Relaxed structures from a DFT study of an N vacancy near the interface of Al2SiO5 on GaN(0001)

They can include metastable forms and reference structures, such as a clean host or a free molecule. Learned potentials proposed many of the starting structures, and made any amorphous part.

A reaction's end (Al30Ga75H5N74O76Si15, charge +2), relaxed in r2SCAN:
275
Lattice="11.4785 0 0 -0.4415 11.47 0 0.5053 -0.5656 23.5528" pbc="T T T"
N 3.549 0.95 0.044
N 0.456 1.672 0.033
N 2.651 4.034 0.11
N 8.003 5.587 0.097
N 10.335 7.84 0.092
N 7.202 8.607 0.054
N 0.977 10.085 0.066
N 9.347 10.882 0.077
N 4.844 6.322 0.328
Ga 8.432 0.744 0.496
Ga 5.348 1.524 0.511
Ga 10.671 3.04 0.606
Ga 7.521 3.753 0.561
Ga 9.83 6.019 0.641
Ga 5.806 9.832 0.6
Ga 2.77 10.6 0.648
Ga 2.208 2.227 0.702
Ga 4.433 4.472 0.736
Ga 1.388 5.331 0.746
Ga 6.679 6.867 0.725
Ga 8.925 9.091 0.742
Ga -0.362 11.387 0.729
Ga 3.447 7.578 0.767
Ga 0.684 8.232 0.762
N 8.447 0.697 2.468
N 5.374 1.458 2.481
N 7.569 3.752 2.518
N 5.813 9.884 2.541
N 2.269 2.21 2.619
N 10.671 2.999 2.554
N 9.798 6.047 2.582
N 6.699 6.822 2.644
N 8.921 9.105 2.644
N 2.733 10.631 2.58
N -0.365 11.389 2.633
N 4.477 4.494 2.654
N 1.401 5.3 2.665
N 3.588 7.586 2.686
N 0.537 8.34 2.67
Ga 6.696 0.199 3.18
Ga 3.622 0.945 3.22
Ga 8.893 2.478 3.168
Ga 5.823 3.223 3.213
Ga 8.025 5.527 3.22
Ga 9.329 10.908 3.235
Ga 0.501 1.715 3.254
Ga 2.717 3.99 3.277
Ga 11.102 4.768 3.252
Ga 4.93 6.292 3.261
Ga 1.844 7.069 3.346
Ga 10.241 7.823 3.27
Ga 7.136 8.61 3.251
Ga 4.059 9.376 3.259
Ga 0.976 10.132 3.278
N 6.71 0.182 5.132
N 8.916 2.465 5.118
N 3.62 0.937 5.165
N 0.523 1.7 5.19
N 5.828 3.228 5.151
N 2.726 3.988 5.205
N 11.123 4.759 5.181
N 8.036 5.525 5.16
N 4.937 6.293 5.19
N 10.25 7.831 5.201
N 7.143 8.602 5.183
N 4.062 9.366 5.191
N 0.977 10.13 5.209
N 9.353 10.892 5.17
N 1.851 7.064 5.256
Ga 11.558 -0.082 5.844
Ga 8.474 0.694 5.799
Ga 5.385 1.451 5.797
Ga 2.294 2.202 5.836
Ga 10.672 2.973 5.804
Ga 7.596 3.734 5.785
Ga 4.503 4.505 5.81
Ga 1.409 5.267 5.84
Ga 9.803 6.038 5.807
Ga 6.705 6.804 5.804
Ga 3.635 7.577 5.845
Ga 8.913 9.106 5.82
Ga 5.823 9.875 5.828
Ga 0.534 8.353 5.866
Ga 2.743 10.63 5.855
N 8.497 0.682 7.741
N 5.387 1.452 7.733
N 10.693 2.968 7.743
N 7.606 3.727 7.726
N 4.503 4.506 7.747
N 9.826 6.035 7.736
N 6.708 6.796 7.739
N 11.563 -0.097 7.797
N 2.301 2.193 7.789
N 1.426 5.27 7.769
N 3.645 7.568 7.774
N 0.561 8.361 7.803
N 8.927 9.091 7.761
N 5.825 9.862 7.77
N 2.749 10.614 7.804
Ga 8.049 5.526 8.326
Ga 6.723 0.188 8.355
Ga 3.646 0.921 8.418
Ga 0.52 1.69 8.404
Ga 8.935 2.465 8.384
Ga 5.83 3.24 8.363
Ga 2.747 3.996 8.394
Ga 11.141 4.75 8.369
Ga 4.946 6.282 8.411
Ga 1.886 7.058 8.402
Ga 10.269 7.82 8.38
Ga 7.158 8.576 8.387
Ga 9.349 10.862 8.431
Ga 4.068 9.329 8.462
Ga 0.99 10.142 8.483
N 8.074 5.533 10.245
N 6.732 0.204 10.273
N 8.953 2.473 10.338
N 5.831 3.252 10.3
N 11.163 4.736 10.309
N 1.903 7.049 10.327
N 10.313 7.798 10.309
N 7.156 8.556 10.322
N 3.662 0.916 10.375
N 0.515 1.678 10.363
N 2.741 3.994 10.35
N 4.946 6.259 10.358
N 4.072 9.296 10.42
N 9.325 10.838 10.4
N 0.995 10.17 10.482
Ga 5.436 1.452 10.917
Ga 2.303 2.194 10.871
Ga 7.606 3.779 10.861
Ga 1.431 5.29 10.927
Ga 9.832 6.026 10.852
Ga 6.723 6.766 10.9
Ga 0.587 8.321 10.931
Ga 5.858 9.869 10.913
Ga 11.499 -0.084 11.041
Ga 8.463 0.689 10.957
Ga 10.705 2.984 10.973
Ga 4.511 4.5 10.992
Ga 8.924 9.005 11.019
Ga 3.644 7.506 11.12
Ga 2.82 10.606 11.12
H 9.08 8.656 12.498
O 6.047 10.309 12.626
O 2.299 2.027 12.738
O 7.595 3.801 12.713
O 9.787 5.635 12.69
O 6.838 6.383 12.683
O 1.005 8.251 12.725
O 8.415 1.038 12.823
O 5.54 1.767 12.784
O 4.204 4.134 12.832
O 1.162 5.46 12.813
O 11.134 0.321 12.9
O 11.136 3.114 12.875
O 3.593 7.034 12.9
O 3.314 10.656 12.9
Al 7.192 2.216 13.406
Al 11.143 4.797 13.444
Al 0.661 1.731 13.488
Al 3.949 2.219 13.501
Al 8.195 5.416 13.498
Al 2.173 6.586 13.76
Al 9.565 0.144 13.881
O 8.205 10.05 14.028
Si 6.517 10.042 14.101
Si 0.627 8.831 14.175
Al 6.379 7.044 14.287
Si 4.332 4.735 14.362
Si 2.909 10.862 14.424
O 10.575 8.811 14.54
O 1.41 10.198 14.517
O 8.16 7.036 14.589
O 5.968 8.642 14.662
O 3.578 0.984 14.766
O 5.531 5.633 14.836
O 8.694 4.511 14.922
Al 8.897 8.601 14.859
O 4.332 3.202 14.999
O 2.873 5.263 14.97
O 1.248 7.524 15.03
O 0.888 1.632 15.135
O 7.357 2.262 15.083
O 6.583 -0.321 15.18
O 11.169 5.233 15.204
O 9.783 0.67 15.484
O 3.63 10.318 15.843
Si 9.752 4.794 16.024
Al 0.087 6.779 16.309
Al 3.946 2.111 16.394
Si 6.864 2.366 16.549
O 8.672 9.142 16.466
Al 1.196 1.184 16.722
Al 2.453 4.63 16.691
Al 5.276 10.987 16.653
O 5.527 1.406 16.817
O 9.768 6.193 16.92
O 9.985 3.518 16.999
O 0.813 10.817 16.976
Al 9.504 1.065 17.072
O 1.387 3.265 17.056
O 6.598 3.829 17.104
O 1.502 6.058 17.133
O 4.085 7.007 17.148
O 2.874 1.062 17.322
O 11.297 8.204 17.307
O 3.867 3.75 17.433
Al 2.704 10.719 17.373
O 6.855 6.876 17.455
O 7.891 1.608 17.638
O 6.601 10.12 17.8
Al 11.425 3.256 17.944
Al 2.534 7.337 17.88
Si 0.474 9.507 17.897
Si 8.186 9.619 17.872
O 11.194 1.405 18.001
O 2.102 9.083 18.045
Al 8.493 6.781 18.123
Si 5.396 7.049 18.074
O 4.266 10.776 18.211
O 9.413 -0.387 18.288
Al 5.394 3.993 18.322
O 8.485 8.399 18.898
O 5.302 5.633 19.054
O 5.156 8.245 19.161
Al 5.452 10.008 19.214
O 11.33 10.153 19.223
Al 10.794 0.079 19.312
O 8.733 5.403 19.28
O 11.265 4.236 19.384
O 2.368 6.667 19.422
Al 7.455 1.821 19.458
O 9.121 2.656 19.611
O 6.08 2.919 19.575
Si 9.655 4.226 19.791
O 7.016 0.131 20.073
Al 5.564 5.986 20.747
O 10.723 0.916 20.919
Si 2.351 6.558 20.974
O 5.207 9.947 21.087
O 1.412 2.637 21.308
O 2.279 4.891 21.343
O 7.906 9.776 21.327
O 1.891 -0.425 21.352
O 7.552 2.175 21.353
O 4.49 2.557 21.416
O 10.039 3.99 21.415
O 0.537 6.363 21.361
O 4.01 6.606 21.436
O 9.37 7.182 21.389
O 6.301 7.438 21.357
O 2.509 8.393 21.394
Al 9.39 2.228 21.528
Si 6.072 3.006 21.53
Al 0.464 4.341 21.5
O 6.246 4.625 21.517
O 11.405 8.882 21.527
Si 6.644 10.748 21.508
Al 0.908 0.997 21.728
Al 7.9 8.069 21.705
Al 4.597 8.335 21.662
Al 3.007 3.332 21.807
Si 10.853 7.411 21.909
Si 1.378 9.521 21.873
H 3.994 0.4 22.576
H 8.508 5.078 22.632
H 9.884 10.235 22.613
H 5.38 5.658 22.88
N 7.112 -0.343 23.253
N 9.424 1.965 23.411
N 6.234 2.754 23.435
N 11.701 4.269 23.475
N 4.534 8.709 23.527

A reaction's end (Al30Ga75H5N74O76Si15, charge +2), relaxed in r2SCAN:
275
Lattice="11.4785 0 0 -0.4415 11.47 0 0.5053 -0.5656 23.5528" pbc="T T T"
N 3.596 0.952 0.024
N 2.654 4.078 0.02
N 4.896 6.32 0.004
N 1.047 10.036 0.04
N 9.429 10.841 0.05
N 0.5 1.669 0.077
N 8.074 5.538 0.086
N 10.414 7.775 0.075
N 11.157 4.773 0.242
Ga 8.493 0.694 0.496
Ga 5.418 1.484 0.478
Ga 5.897 9.803 0.544
Ga 7.59 3.715 0.569
Ga 4.503 4.528 0.598
Ga 6.675 6.803 0.637
Ga 2.834 10.583 0.622
Ga 2.264 2.248 0.688
Ga 10.697 2.943 0.749
Ga 3.639 7.571 0.689
Ga 8.98 9.046 0.686
Ga -0.281 11.334 0.714
Ga 1.461 5.424 0.751
Ga 9.801 6.053 0.764
Ga 0.745 8.195 0.754
N 8.495 0.686 2.468
N 5.419 1.446 2.46
N 7.615 3.741 2.528
N 5.869 9.873 2.505
N 2.312 2.218 2.603
N 4.512 4.504 2.555
N 6.724 6.803 2.584
N 3.634 7.583 2.626
N 8.966 9.093 2.605
N 2.776 10.631 2.564
N -0.318 11.378 2.625
N 10.704 2.975 2.654
N 1.437 5.297 2.668
N 9.816 6.056 2.664
N 0.578 8.336 2.663
Ga 6.735 0.185 3.162
Ga 3.666 0.944 3.2
Ga 8.912 2.46 3.207
Ga 5.844 3.227 3.168
Ga 2.768 4.001 3.248
Ga 8.031 5.522 3.236
Ga 4.963 6.284 3.22
Ga 7.175 8.592 3.207
Ga 4.109 9.374 3.221
Ga 9.37 10.894 3.22
Ga 0.556 1.696 3.274
Ga 11.144 4.768 3.28
Ga 1.894 7.071 3.323
Ga 10.281 7.842 3.288
Ga 1.025 10.126 3.269
N 6.731 0.192 5.12
N 8.928 2.472 5.149
N 5.84 3.241 5.122
N 3.641 0.949 5.153
N 0.552 1.706 5.207
N 2.753 4.001 5.185
N 11.147 4.772 5.204
N 8.045 5.535 5.173
N 4.956 6.301 5.159
N 1.878 7.078 5.239
N 10.272 7.85 5.214
N 7.168 8.607 5.153
N 4.087 9.374 5.166
N 1.002 10.14 5.204
N 9.374 10.902 5.162
Ga 11.579 -0.076 5.844
Ga 8.488 0.697 5.804
Ga 5.405 1.464 5.784
Ga 2.322 2.218 5.833
Ga 10.692 2.983 5.811
Ga 7.599 3.743 5.787
Ga 4.524 4.518 5.797
Ga 1.439 5.283 5.833
Ga 9.817 6.054 5.807
Ga 6.716 6.822 5.796
Ga 3.658 7.589 5.825
Ga 8.927 9.121 5.817
Ga 5.848 9.885 5.805
Ga 2.767 10.643 5.841
Ga 0.561 8.365 5.86
N 8.494 0.707 7.75
N 5.388 1.476 7.73
N 7.601 3.75 7.731
N 4.508 4.53 7.738
N 9.827 6.062 7.739
N 6.708 6.83 7.737
N 11.565 -0.071 7.799
N 2.306 2.223 7.792
N 10.695 2.995 7.754
N 1.436 5.299 7.767
N 3.65 7.592 7.758
N 0.565 8.384 7.8
N 8.928 9.123 7.762
N 5.837 9.893 7.753
N 2.752 10.641 7.799
Ga 8.046 5.553 8.317
Ga 6.72 0.215 8.368
Ga 3.645 0.95 8.419
Ga 0.522 1.718 8.405
Ga 8.932 2.491 8.387
Ga 5.824 3.262 8.368
Ga 2.753 4.026 8.398
Ga 11.149 4.782 8.368
Ga 4.947 6.306 8.403
Ga 1.891 7.088 8.4
Ga 10.268 7.851 8.374
Ga 7.16 8.61 8.391
Ga 4.082 9.356 8.434
Ga 9.349 10.897 8.436
Ga 0.987 10.165 8.475
N 8.058 5.569 10.239
N 6.711 0.248 10.299
N 5.809 3.283 10.309
N 11.159 4.79 10.315
N 1.891 7.098 10.331
N 10.291 7.845 10.306
N 7.152 8.606 10.336
N 3.633 0.955 10.389
N 0.494 1.724 10.37
N 8.937 2.515 10.35
N 2.732 4.035 10.359
N 4.933 6.293 10.353
N 4.08 9.337 10.382
N 9.309 10.9 10.407
N 0.966 10.203 10.483
Ga 9.813 6.073 10.84
Ga 5.402 1.493 10.949
Ga 2.275 2.241 10.887
Ga 7.585 3.817 10.858
Ga 1.43 5.339 10.944
Ga 6.71 6.809 10.882
Ga 0.564 8.356 10.939
Ga 5.845 9.913 10.941
Ga 8.441 0.743 10.982
Ga 10.687 3.042 10.969
Ga 4.498 4.537 11.007
Ga 8.921 9.063 11.024
Ga 11.481 -0.03 11.055
Ga 3.641 7.564 11.099
Ga 2.8 10.623 11.067
H 9.132 8.841 12.52
O 7.549 3.843 12.709
O 9.754 5.729 12.685
O 6.812 6.434 12.666
O 6.005 10.347 12.67
O 5.457 1.83 12.819
O 2.2 2.14 12.759
O 1.177 5.528 12.838
O 0.884 8.243 12.764
O 3.248 10.472 12.843
O 11.07 0.409 12.926
O 8.346 1.074 12.876
O 11.076 3.219 12.877
O 4.166 4.181 12.865
O 3.574 7.151 12.882
Al 7.116 2.278 13.433
Al 11.124 4.909 13.435
Al 0.572 1.849 13.512
Al 8.158 5.457 13.489
Al 3.856 2.3 13.562
Al 2.152 6.731 13.762
Al 9.498 0.142 13.895
O 8.121 10.054 14.127
Si 0.505 8.885 14.193
Si 6.435 10.051 14.156
Al 6.315 7.062 14.264
Si 2.764 10.871 14.292
Si 4.28 4.798 14.383
O 1.2 10.349 14.371
O 3.433 0.954 14.62
O 8.08 7.048 14.621
O 10.479 8.823 14.646
O 5.876 8.645 14.687
O 5.568 5.596 14.829
O 8.722 4.507 14.857
O 2.95 5.55 15.008
Al 8.8 8.602 14.985
O 7.15 2.359 15.12
O 4.072 3.3 15.094
O 1.225 7.665 15.087
O 6.504 -0.306 15.249
O 0.669 1.839 15.218
O 11.167 5.358 15.193
O 9.806 0.577 15.526
O 3.433 10.318 15.741
Si 9.745 4.85 15.975
Al 0.891 0.693 16.438
Al 0.094 6.818 16.357
Al 5.336 -0.196 16.463
Si 6.66 2.428 16.599
O 8.566 9.069 16.605
Al 3.485 2.438 16.666
O 5.211 1.59 16.785
O 1.833 3.512 16.8
Al 2.82 5.047 16.83
O 0.639 10.486 16.812
O 10.116 3.547 16.86
O 9.667 6.207 16.889
Al 9.35 0.97 17.088
O 2.555 0.949 17.188
O 1.512 6.188 17.23
O 6.603 3.861 17.284
Al 2.559 10.659 17.303
Al 0.251 3.134 17.363
O 3.979 6.568 17.462
O 11.197 8.073 17.531
O 7.708 1.514 17.57
O 3.963 3.868 17.73
O 11.247 1.333 17.805
O 6.743 6.732 17.864
Si 0.389 9.398 18.004
Al 2.522 7.402 18.08
O 2.059 9.107 18.094
Si 8.187 9.517 18.065
O 6.645 9.95 18.149
O 4.191 10.779 18.066
Al 8.492 6.671 18.226
O 9.429 -0.421 18.314
Si 5.281 6.815 18.488
Al 5.484 4.033 18.611
O 11.497 3.978 19.002
O 8.598 8.265 19.026
Al 5.248 9.858 19.124
O 8.966 5.236 19.215
O 4.727 8.17 19.227
Al 10.809 0.163 19.276
O 9.28 2.471 19.32
O 11.351 10.231 19.253
Al 7.601 1.817 19.451
Si 9.861 3.98 19.493
O 5.185 5.551 19.564
O 2.051 6.994 19.642
O 6.193 2.823 19.673
O 7.448 0.277 20.241
Al 0.727 4.027 20.657
O 2.493 4.587 20.734
O 10.747 0.925 20.92
Si 2.344 6.211 20.93
O 5.409 10.019 20.944
O 10.407 3.779 21.128
O 1.519 2.504 21.233
O 7.836 2.385 21.344
O 6.23 7.479 21.343
O 2.949 9.071 21.251
O 8.07 9.68 21.346
O 1.738 -0.418 21.37
O 9.502 7.083 21.376
O 0.313 8.54 21.409
O 4.662 2.564 21.462
Si 6.279 3.007 21.54
O 6.573 4.583 21.521
O 0.682 5.965 21.481
Si 6.853 10.716 21.453
Al 9.547 2.183 21.585
Al 5.487 5.893 21.558
O 3.747 6.635 21.643
Al 7.956 7.965 21.62
Al 4.577 8.478 21.565
Al 3.122 3.206 21.741
Al 0.866 0.966 21.793
Si 1.553 9.539 21.821
Si 11.004 7.217 21.89
H 4.055 0.382 22.556
H 8.579 5.025 22.619
H 9.92 10.201 22.583
H 11.527 4.261 22.796
N 7.217 -0.388 23.228
N 6.331 2.706 23.428
N 9.517 1.929 23.456
N 7.778 7.967 23.548
N 4.622 8.736 23.494

A reaction's end (Al30Ga75H5N74O76Si15, charge +2), relaxed in r2SCAN:
275
Lattice="11.4785 0 0 -0.4415 11.47 0 0.5053 -0.5656 23.5528" pbc="T T T"
N 0.458 1.678 0.007
N 0.948 10.107 0.036
N 2.67 3.958 0.102
N 8.043 5.554 0.106
N 10.268 7.846 0.08
N 7.18 8.59 0.061
N 9.329 10.879 0.087
H 1.705 7.151 0.338
Ga 8.43 0.742 0.502
Ga 5.36 1.511 0.47
Ga 7.545 3.733 0.543
Ga 10.657 3.016 0.609
Ga 4.473 4.51 0.612
Ga 9.823 6.014 0.643
Ga 6.666 6.805 0.636
Ga 3.8 7.579 0.638
Ga 5.809 9.849 0.56
Ga 2.778 10.558 0.592
Ga 2.219 2.173 0.678
Ga 8.874 9.096 0.744
Ga -0.387 11.412 0.715
Ga 1.336 5.119 0.762
Ga 0.504 8.369 0.769
N 5.371 1.455 2.443
N 8.445 0.694 2.471
N 7.57 3.737 2.501
N 5.807 9.884 2.512
N 2.728 10.617 2.535
N 2.271 2.192 2.596
N 10.675 2.994 2.555
N 4.488 4.494 2.564
N 1.405 5.286 2.635
N 9.802 6.044 2.583
N 6.688 6.809 2.587
N 3.604 7.567 2.556
N 0.528 8.343 2.65
N 8.914 9.102 2.645
N -0.371 11.39 2.62
Ga 6.689 0.195 3.164
Ga 3.627 0.929 3.192
Ga 8.891 2.472 3.168
Ga 5.817 3.222 3.175
Ga 2.748 3.975 3.237
Ga 8.014 5.523 3.191
Ga 4.935 6.272 3.215
Ga 7.119 8.595 3.217
Ga 4.056 9.364 3.211
Ga 9.322 10.905 3.232
Ga 0.505 1.712 3.251
Ga 11.094 4.764 3.255
Ga 1.865 7.068 3.267
Ga 10.226 7.818 3.274
Ga 0.978 10.143 3.264
N 6.704 0.182 5.116
N 3.62 0.931 5.14
N 8.914 2.467 5.115
N 5.821 3.229 5.119
N 8.03 5.525 5.137
N 4.93 6.29 5.148
N 4.055 9.355 5.147
N 0.523 1.7 5.184
N 2.732 3.985 5.168
N 11.125 4.759 5.174
N 1.858 7.064 5.188
N 10.247 7.831 5.196
N 7.135 8.597 5.156
N 0.975 10.131 5.19
N 9.349 10.893 5.165
Ga 11.554 -0.082 5.839
Ga 8.467 0.694 5.793
Ga 5.381 1.454 5.781
Ga 2.297 2.202 5.82
Ga 10.671 2.973 5.802
Ga 7.588 3.735 5.771
Ga 4.503 4.505 5.792
Ga 1.418 5.27 5.81
Ga 9.795 6.036 5.796
Ga 6.698 6.802 5.783
Ga 3.632 7.573 5.817
Ga 0.54 8.348 5.839
Ga 8.903 9.107 5.808
Ga 5.816 9.871 5.803
Ga 2.744 10.626 5.835
N 8.49 0.688 7.735
N 5.381 1.46 7.718
N 10.689 2.973 7.739
N 7.598 3.731 7.714
N 4.5 4.51 7.73
N 1.427 5.275 7.743
N 9.819 6.036 7.723
N 6.7 6.798 7.721
N 3.64 7.571 7.749
N 8.919 9.096 7.749
N 5.816 9.868 7.748
N 11.557 -0.093 7.79
N 2.299 2.2 7.774
N 0.561 8.361 7.778
N 2.747 10.619 7.784
Ga 6.714 0.195 8.349
Ga 8.041 5.53 8.318
Ga 3.643 0.926 8.411
Ga 0.519 1.696 8.399
Ga 8.928 2.471 8.382
Ga 5.823 3.244 8.364
Ga 2.745 4.002 8.389
Ga 11.141 4.757 8.359
Ga 4.94 6.284 8.403
Ga 1.883 7.061 8.389
Ga 10.264 7.824 8.361
Ga 7.147 8.58 8.374
Ga 4.063 9.333 8.448
Ga 9.34 10.868 8.428
Ga 0.987 10.146 8.466
N 8.068 5.541 10.238
N 6.721 0.218 10.268
N 8.948 2.484 10.338
N 5.824 3.26 10.304
N 11.161 4.749 10.301
N 1.897 7.057 10.313
N 10.304 7.808 10.289
N 7.144 8.566 10.31
N 3.656 0.924 10.369
N 0.512 1.69 10.357
N 2.739 4.003 10.351
N 4.938 6.264 10.351
N 4.065 9.306 10.408
N 9.312 10.85 10.401
N 0.988 10.182 10.462
Ga 9.826 6.037 10.848
Ga 5.426 1.461 10.934
Ga 2.299 2.202 10.877
Ga 7.601 3.789 10.87
Ga 1.427 5.302 10.93
Ga 6.717 6.775 10.894
Ga 0.578 8.333 10.913
Ga 5.849 9.882 10.909
Ga 11.492 -0.073 11.033
Ga 8.447 0.705 10.968
Ga 10.702 2.997 10.971
Ga 4.506 4.507 11.009
Ga 8.915 9.011 11.009
Ga 3.635 7.517 11.112
Ga 2.812 10.614 11.117
H 9.059 8.631 12.482
O 6.037 10.347 12.618
O 2.291 2.043 12.746
O 7.586 3.819 12.721
O 9.782 5.65 12.688
O 6.838 6.401 12.678
O 0.987 8.283 12.699
O 8.388 1.07 12.839
O 5.52 1.789 12.802
O 1.168 5.471 12.82
O 11.118 0.341 12.888
O 11.134 3.134 12.871
O 4.205 4.144 12.864
O 3.588 7.055 12.893
O 3.312 10.676 12.894
Al 7.169 2.245 13.443
Al 0.649 1.746 13.49
Al 3.931 2.23 13.541
Al 11.14 4.816 13.451
Al 8.191 5.43 13.51
Al 2.187 6.586 13.776
Al 9.552 0.163 13.874
O 8.199 10.065 13.999
Si 6.513 10.067 14.092
Si 0.618 8.845 14.156
Al 6.37 7.064 14.278
Si 4.346 4.746 14.394
Si 2.906 10.873 14.423
O 10.565 8.838 14.522
O 1.409 10.207 14.504
O 8.145 7.051 14.599
O 5.954 8.664 14.635
O 3.558 0.989 14.785
O 5.564 5.632 14.844
Al 8.891 8.619 14.85
O 8.71 4.521 14.927
O 2.911 5.318 15.005
O 1.236 7.537 15.006
O 0.854 1.628 15.139
O 7.245 2.377 15.127
O 4.289 3.223 15.057
O 6.594 -0.3 15.185
O 11.172 5.256 15.207
O 9.739 0.723 15.465
O 3.634 10.318 15.839
Si 9.759 4.816 16.038
Al 0.095 6.793 16.305
O 8.64 9.197 16.435
Al 3.936 2.155 16.488
Si 6.824 2.404 16.622
Al 1.203 1.15 16.705
Al 2.52 4.681 16.749
Al 5.279 10.985 16.655
O 5.509 1.407 16.86
O 9.752 6.218 16.916
O 1.442 3.305 17.027
O 10.022 3.531 17.002
O 0.83 10.795 16.957
Al 9.514 1.115 17.062
O 1.519 6.094 17.126
O 6.576 3.814 17.315
O 11.284 8.217 17.291
O 2.862 1.054 17.353
O 4.133 6.897 17.416
Al 2.711 10.705 17.372
O 7.886 1.599 17.637
O 3.893 3.759 17.552
O 6.807 6.859 17.781
O 6.589 10.074 17.821
Al 11.485 3.275 17.925
Si 0.483 9.497 17.892
Si 8.201 9.636 17.866
O 11.232 1.415 17.974
Al 2.539 7.314 17.967
O 2.108 9.066 18.058
Al 8.512 6.786 18.205
O 4.266 10.769 18.214
O 9.426 -0.354 18.276
Si 5.368 6.939 18.465
Al 5.376 4.014 18.554
O 8.583 8.443 18.882
Al 5.456 10.049 19.244
O 11.355 10.165 19.216
Al 10.826 0.097 19.287
O 8.853 5.402 19.264
O 11.319 4.186 19.413
O 5.274 5.569 19.441
O 5.025 8.279 19.419
Al 7.516 1.749 19.469
O 2.273 6.584 19.462
O 9.15 2.637 19.582
O 6.069 2.763 19.727
Si 9.689 4.193 19.791
O 7.051 0.071 20.032
O 10.785 0.942 20.898
Si 2.291 6.636 21.018
O 5.199 10.021 21.123
O 1.887 -0.419 21.329
O 1.556 2.65 21.267
O 0.409 6.395 21.331
O 2.32 8.38 21.335
O 7.876 9.719 21.334
O 7.667 2.031 21.36
O 4.693 3.748 21.416
O 10.065 3.948 21.416
O 6.985 4.618 21.438
Al 5.512 5.657 21.435
O 9.293 7.15 21.381
O 6.279 7.32 21.397
Al 4.728 8.281 21.431
Al 9.458 2.192 21.526
Si 6.34 3.143 21.491
Al 0.422 4.401 21.48
O 2.16 5.007 21.511
O 3.904 6.665 21.538
Si 6.664 10.748 21.51
O 11.264 8.942 21.564
Al 0.971 1.041 21.696
Al 7.834 8.01 21.716
Al 3.028 3.528 21.812
Si 1.278 9.531 21.836
Si 10.758 7.433 21.886
H 3.982 0.308 22.526
H 8.483 5.012 22.637
H 9.866 10.22 22.624
N 7.14 -0.345 23.254
N 6.257 2.72 23.348
N 9.446 1.942 23.417
N 4.557 8.727 23.42
N 4.066 0.357 23.544
N 11.672 4.244 23.471
N 5.433 5.681 23.523
